First-principles data

Crystal	Space group	System	Functional	Remark	Formation energy [eV per atom]	measured
Zr4AuC2As	P-6m2	-	vdW-DF2	doubtful: it includes the strain energy of another functional's geometry	-0.81	-
Zr3As4	I-43d	-	PET-OMat-S (machine-learned potential)	-	-0.90	-
Hg4PbMg2Te7	R3m	-	LDA	doubtful: it includes the strain energy of another functional's geometry	-0.26	-
SnIn2Se3	P2_1/m	-	SCAN+rVV10	-	-0.45	-
Mg2SSe	I41/amd	-	r²SCAN	-	-1.56	-
Ca4PS2Cl	I4/mmm	-	r²SCAN	-	-2.19	-
Ge3Sn3Se5Te	C2/m	-	GGA-PBEsol	-	-0.28	-
Pd3Ru	Pm-3m	-	rSCAN	doubtful: it includes the strain energy of another functional's geometry	0.22	-
ZnLiRbS2	I-4m2	-	HSE06	-	-1.24	-
WHf2S2Se4	Cm	-	HSE06+D3(BJ)	doubtful: it includes the strain energy of another functional's geometry	-1.13	-
Cd3Pt3La2	Amm2	-	LDA	-	-0.61	-
sodium tetraselenophosphate	Pmn2_1	-	GGA-PBEsol	-	-0.66	-
Ru6AgPt	P2/m	-	WC	doubtful: it includes the strain energy of another functional's geometry	0.18	-
PtV	Pm-3m	-	r²SCAN	-	-0.39	-
Zn4Cd4Se7Te	P3m1	-	HSE06	-	-0.75	-
MgHf2Ni4Al	P-3m1	-	GGA-PBEsol	-	-0.48	-
Sn4CuLiZrHf	Pmm2	-	rSCAN	doubtful: it includes the strain energy of another functional's geometry	-0.31	-
MgLa2SnO6	R-3	-	r²SCAN	-	-3.12	-
WPdTe3Se	P3m1	-	PET-OMAD-S (machine-learned potential)	-	-0.04	-
GaTi3Zr3Hf	P3m1	-	r²SCAN	-	-0.06	-
ReSnS4	C2/m	-	r²SCAN+rVV10	-	-0.45	-
niobium diboride	R-3m	-	PET-OMat-S (machine-learned potential)	-	-0.57	NbB2 (P6/mmm): formation enthalpy -0.8678 eV/atom (298 K)
neptunium monophosphide	Fm-3m	-	r²SCAN	-	-1.44	-
AlInAsSb	Pmmn	-	PBEsol+D3(BJ)	doubtful: it includes the strain energy of another functional's geometry	0.00	-
CuLa3N3	P4/mmm	-	vdW-DF2	-	-1.25	-
Ba3Cu6SiGe2	C2/m	C2/m order with 56% unlike pairs	HSE06	doubtful: it includes the strain energy of another functional's geometry	-0.29	-
AuGaP2Se6	P-31c	-	rev-vdW-DF2	-	-0.11	-
Ti2HfC2	P6_3/mmc	-	GGA-PBEsol	-	-0.76	-
AlMnCr	I4mm	-	RPA@r²SCAN	-	-0.22	-
Pt4V3Ta	Pmm2	-	r²SCAN	-	-0.50	-
Sn2GeC	P-6m2	-	LDA	doubtful: it includes the strain energy of another functional's geometry	0.69	-
Ni3PdPtFe5	Amm2	-	GGA-PBEsol	-	-0.07	-